DFT results

Calculations on a neutral B atom interacting with a neutral Bi atom in vacuum (most stable electronic state found within the spin-unrestricted approach) with scalar-relativistic Hartree-Fock (remark: unlike r2SCAN's) yield a Nα − Nβ at R = 1.6 Å of 2.
With RPBE on r²SCAN geometries, we obtain for substitutional Ni (Ni_Ru) in hexagonal ruthenium (Ru) in P6₃/mmc (remark: not checked against measurements) a solution energy of Ni relative to bulk Ni of 0.38 eV.
Calculations on the transition state of the gas-phase reaction Si(CH3)3(N(CH3)2) + cyclo[CH2SiH2CH2SiH2] → Si(CH3)3(CH2SiH2CH2SiH2N(CH3)2) (singlet path; second reactant: a molecular model of a carbosilane ring of two Si; surface modeled: a low-k organosilicate) with ωB97X-D3(BJ) yield a breaking Si–N bond length of 1.89 Å, a Mayer bond index of the breaking Si···N bond of 0.69, a breaking Si–C bond length of 2.50 Å, a Mayer bond index of the breaking Si···C bond of 0.37, a r_Si–C (forming bond) of 2.59 Å and a Mayer's bond order for the nascent silicon-carbon bond of 0.35.
With HSE06 ΔSCF on r²SCAN+rVV10 geometries, we obtain for a Si atom (in F2Si; bonded to 2 F, and to O and Si of the surface) of reacted SiF2 (turned into F2HOSi (with OH from the slab, on Si)) on α-cristobalite SiO₂(101) surface with 4.9 single silanol groups per nm² (adsorbed at an areal density of 0.61/nm²) (remark: its lab check passed, but had no case like this; other products may be lower) a BE(Si 2p3/2) relative to E_vac of the surface prior to adsorption (single-line experimental calibration) of 108.71 eV and a silicon 2p3/2 core-electron binding energy shift (ΔCEBE) from the same level in the substrate of 0.02 eV.
Calculations on the dissociation of adsorbed cyclo[CH₂CHCHCHCHCH] into adsorbed C₆H₆ and H on the W(110) surface with harmonic transition-state theory on optB88-vdW//rev-vdW-DF2 (remark: the same calculation in rev-vdW-DF2 missed its lab check on barriers) yield a log₁₀ of the forward rate constant kf (s⁻¹) at 200 °C of 12.7, a log₁₀ of the forward rate constant kf (s⁻¹) at 300 °C of 12.8, a log₁₀ of the forward rate constant kf (s⁻¹) at 400 °C of 12.9 and a log10(k_rev/s⁻¹) at 300 °C, per site at unit coverages of 4.2.
Calculations on the gas-phase reaction O3 → O2 + O with rev-vdW-DF2//PBE0-D3(BJ) (remark: not checked against measurements) yield a 298 K enthalpy of reaction of 168.6 kJ/mol.
Calculations on the aqueous protolysis reaction [In(H₂O)₆]³⁺ ⇄ [In(OH)(H₂O)₅]²⁺ + H⁺ with PBE0-D3(BJ)/SMD//B3LYP-D4 with no outer waters and a literature proton hydration energy (remark: the same calculation in ωB97M-V/SMD missed its lab check; the method's mean absolute error on like measurements is 4.1 log units) yield an acid dissociation exponent at 25 °C of 0.1.
Calculations on the reaction GaCl3(g) → GaCl2* + Cl* (dissociative adsorption; the two halves go to opposite ends of two neighbouring dimers) at whichever two nearby dimer atoms give the lowest path (bare Ge and bare Ge) on adsorbate-free Ge(001)-(2×1) (periodic surface cell, 2.56 nm²) with r²SCAN+rVV10 yield a TS distance between the Ga and Ge atoms that become bonded of 2.54 Å, a TS distance between the Cl and Ge atoms that become bonded of 2.38 Å, a transition-state interatomic distance of the Ga–Cl bond broken in the reaction of 2.55 Å and a lower limit of the transition-state imaginary frequency of 13 1/cm.
With r²SCAN + T-matrix and Boltzmann transport, we obtain for substitutional Fe on the Si site (Fe_Si) in beta-silicon nitride in P6₃/m (charge state -2, 4 unpaired electrons, free-carrier scattering neglected, defect concentration 1 × 10²⁰ cm⁻³, directionally averaged) (remark: this method missed its lab check on dopants that give free carriers; the defect's scattering is probably a little low; leaves out scattering by the defect's spin or reorientation; may not be converged in the phonon mesh; this method makes the pure crystal's conductivity far too high; a defect's relative effect may be much too large) a reduction in lattice thermal conductivity at 300 K of 67 %.
With LDA on r²SCAN+rVV10 geometries, we obtain for a free-standing (010) film of 6 cation layers cut from monoclinic (P21/c) Hf0.5Zr0.5O2 (Hf and Zr in alternate planes, with 4 H2O taken up on each face per 27 Å² cell) (remark: not checked against measurements) a ΔE vs. bulk m-phase (P21/c) and free H₂O at 0 K of -494.1 meV per cation.
With r²SCAN with HSE06 band edges, we obtain for the C interstitial (Cᵢ) in tetragonal GeSi₃ in P-4m2 (ordered phase of the alloy) (remark: a lower state may be missing; such peaks were too low in GaN; this method missed its lab check on levels) a peak photon energy emitted if electron capture by the +1 charge state is radiative of 0.58 eV.
With transition-state theory on r²SCAN+rVV10, we obtain for the reaction Si-CH3 + HCl → Si-Cl + CH4 of one molecule with one Si-CH3 bond in organosilicate glass (SiCOH) with CH3/Si = 2/3 (Si₂₇C₁₈O₄₅H₅₄ model) (scissile bond of 1.84 Å chosen to give a low-energy transition structure, attacked Si center bearing 3 O and 1 C, departing C bearing 3 H and 1 Si, angled 109°, 112° and 112° from that bond) (remark: not checked against measurements; the glass is a bond-switching model; no tunnelling or back reaction) a lg A at 900 °C (prefactor A in s⁻¹, incl. ZPVE contribution) of 12.6.